In2GaAl2As5 (Cm), (010)-oriented surface, 4.2 Å thin film by GGA-PBE => surface energy 0.45 J/m2